When an antiparallel-stacked heterobilayer of CdCl2 atop GaSe with the stacking sequence AbbA CbA (stacking written from the bottom layer up, anion sites capitalized, lattice mismatch fully accommodated by strain) is calculated with r2SCAN+rVV10 (remark: not checked against measurements), the energy relative to AbbA BaC stacking is 2.09 meV per unit cell, the interlayer spacing between the facing atomic planes is 3.160 Å, the electrostatic potential step (vacuum above minus below) is 67.3 mV, the interlayer shear mode of rigid layers is 14.4 cm-1, the interlayer breathing mode of rigid layers is 27.4 cm-1 and the electron transfer from the lower layer to the upper is -1.62 ×10¹² cm⁻².